{"compound": "hydroxylated (-111)-oriented monoclinic HfO2 surface with 2.3 × 10¹⁴ terminal and 2.3 × 10¹⁴ bridging OH per cm²", "system": "band of the Hf-O stretch of O bonded to two Hf and Ru (the lower in wavenumber of 2 such; one mode per cell) at the reacting site after the step O-H* + RuCp2 → O-Ru(C5H5)* + CpH, simulation cell of 1.3 nm²", "method": "GGA-PBEsol", "remark": "not checked against measurements; the product may have lower forms; less sure, as it couples to atoms that were held", "IR band intensity per simulation cell (electric field along the surface normal) [km/mol]": 0.7}